Calculated properties

| crystal | space group | system | theory | remark | result | observed |
|---|---|---|---|---|---|---|
| BaO | F-43m | - | PET-OMAD-S (machine-learned potential) | - | volume 25.7 Å³/atom | - |
| monoclinic zirconium dioxide | P21/c | - | DFT (LDA) | doubtful: it includes the strain energy of another functional's geometry | energy of formation -3.89 eV/atom | formation enthalpy = -1097.5 kJ/mol (baddeleyite, 298 K) |
| Be4 Cd1 Se8 Zn3 | P1 | - | DFT-HSE06 | doubtful: it includes the strain energy of another functional's geometry | energy of mixing from BeZnSe2 and BeCdSe2 in the Pna21 structure 5.693 meV/atom | - |
| CdS | P42/mnm | -3.6% uniaxial strain along [110] | evGW@r2SCAN | - | calculated smallest direct gap 2.522 eV | unstrained CdS (wurtzite, P63mc): band gap = 2.45 eV |
| TiPt2Ga | P63/mmc | - | DFT-r2SCAN | - | phonon-limited resistivity at 300 K 30.2 μΩ cm | - |
| Gd1 Ir2 Si2 | I4/mmm | +2% biaxial strain in the (001) plane, other dimensions held | LDA+U | - | net moment 0.00 μB/atom | - |
| CuPt-type PdAg | - | - | DFT-HSE06 | doubtful: it includes the strain energy of another functional's geometry | energy of formation -0.12 eV/atom | - |
| Al2 La1 Pt2 | P4/mmm | - | DFT-PBEsol | - | lowest optical phonon at the zone centre (negative if imaginary) 91.53 cm⁻¹; resistivity from phonons at 300 K (in the basal plane) 16.70 μΩ cm; resistivity from phonons at 300 K (along c) 54.16 μΩ cm; electron-phonon coupling constant λ 0.644; electrons' mean free path at 300 K 5.023 nm | - |
| Cd2 S1 Te1 | P-4m2 | +3.6% uniaxial strain along [100] | PET-MAD-S 1.6 (machine-learned potential) | - | volume 30.3 Å³/atom | - |
| Mg1 Nb1 Pt2 | P4/mmm | - | DFT (LDA) | - | lowest optical phonon at the zone centre (negative if imaginary) 93.90 cm⁻¹ | - |
| Cu1 Ti3 Zn2 | P4/mmm | - | MACE-MPA-0 (machine-learned potential) | - | energy of formation -0.14 eV/atom | - |
| TiZrSnS6 | Cm | - | vdW-DF2 | - | energy of formation -1.19 eV/atom | - |